Simulation summary

Crystal & Case & Theory & Remark & min. E$_{seg}$, E(most stable segregation site) − E(most stable site in bulk Mo) [eV] \\
\hline
F impurity at the bcc Mo Σ9 (221)[1$\bar{1}$0] symmetric tilt GB & GB solute coverage = 1.12 atoms nm⁻² & DFT-PBEsol & the same calculation in r2SCAN missed its lab check & -2.80 \\